Task: estimate the PBEsol result for InGa3As4 (space group P-4m2).
Answer: formation energy per atom -0.27 eV atom⁻¹

Q: What does BLYP give for SnZrSr2O6 (space group Amm2, orthorhombic) (remark: doubtful)?
A: The formation energy per atom is -2.86 eV atom⁻¹.

Task: estimate the PBE result for PtNi3 (space group P-6m2, hexagonal).
Answer: formation energy per atom 0.05 eV atom⁻¹

Q: What does PET-MAD-S 1.6 (machine-learned potential) give for In4PAs3 (space group P-4m2, tetragonal)?
A: The formation energy per atom is -0.38 eV atom⁻¹.

Q: What does LDA give for Mg4Cl5F3 (space group P-43m, cubic) (remark: doubtful: it includes the strain energy of another functional's geometry)?
A: The formation energy per atom is -2.37 eV atom⁻¹.

Task: estimate the PBE+D3 result for Ga4AsSb3 (space group Amm2) (remark: doubtful: it includes the strain energy of another functional's geometry).
Answer: formation energy per atom -0.20 eV atom⁻¹

Q: What does PBE+U give for FeKP3O9 (space group R3, rhombohedral)?
A: The formation energy per atom is -2.58 eV atom⁻¹.

Q: What does PBEsol give for In2SbAs (space group Cm, monoclinic) (Cm order)?
A: The formation energy per atom is -0.12 eV atom⁻¹.

Task: estimate the PET-OMat-S (machine-learned potential) result for rhombohedral B4C (space group R-3m, rhombohedral).
Answer: formation energy per atom -0.02 eV atom⁻¹
In experiments on it, the formation enthalpy is -71.1 kJ/mol (298.15 K).

Task: estimate the LDA result for Ge2SSe3 (space group P3m1, trigonal).
Answer: formation energy per atom -0.19 eV atom⁻¹

Task: estimate the PBEsol result for K3P (space group P63/mmc, hexagonal) (remark: doubtful: it includes the strain energy of another functional's geometry).
Answer: formation energy per atom -0.23 eV atom⁻¹

Task: estimate the PBE result for NiPtIr2Ge4 (space group Pm, monoclinic).
Answer: formation energy per atom -0.38 eV atom⁻¹

Q: What does PBEsol give for CrWO6 (space group P4/mmm, tetragonal)?
A: The formation energy per atom is -1.70 eV atom⁻¹.

Task: estimate the PBEsol result for SnSi3O8 (space group C2/m) (C2/m order).
Answer: formation energy per atom -2.44 eV atom⁻¹

Task: estimate the rev-vdW-DF2 result for WMoN2 (space group P-3m1).
Answer: formation energy per atom -0.50 eV atom⁻¹

Q: What does r²SCAN+rVV10 give for Mo2Se3Te (space group P3m1, trigonal) (remark: doubtful: it includes the strain energy of another functional's geometry)?
A: The formation energy per atom is -0.61 eV atom⁻¹.